vdW-DF3-opt1 gives an aluminum-for-bismuth substitution (site 2 of 2) in Bi3Se4 in R-3m (1 in 12) a DOS near EF (about ±0.4 eV) of 0.418 states/eV per atom.
PBEsol predicts that a silver atom occupying a palladium lattice site (AgPd) in PdSc in Pm-3m (3.12% Ag doping) has a DOS near EF (about ±0.4 eV) of 0.729 states/eV per atom.
LDA predicts that a neutral aluminum antisite on the yttrium site (AlY) in Al₅RhY in P4/mmm (56-site supercell) has a DOS near EF (about ±0.4 eV) of 0.301 states/eV per atom.
r2SCAN predicts that NbTa₂Cr₃C₆ in P3m1 has a DOS near EF (about ±0.4 eV) of 0.343 states/eV per atom, a spin polarization near the Fermi level of 30.35 % and a max. atomic spin moment ms of 2.248 μB.
r2SCAN+SOC predicts that In substituting for Mg in MgTi3C in Pm-3m (1 in 8) has a DOS near EF (about ±0.4 eV) of 0.582 states/eV per atom.
HSE06 gives a tin atom occupying an aluminum lattice site (SnAl) in Al₃CuY₃Si₂ in P31m (on 1 of 9 sublattice sites) a DOS near EF (about ±0.4 eV) of 0.296 states/eV per atom.
r2SCAN+SOC predicts that a neutral Ca vacancy in Ca2Zn2SiGe in P-6m2 (24-atom cell) has a DOS near EF (about ±0.4 eV) of 0.389 states/eV per atom.
r2SCAN+D3(BJ) predicts that Sr2Zn3Ga4Ge in P-4m2 has a DOS near EF (about ±0.4 eV) of 0.302 states/eV per atom.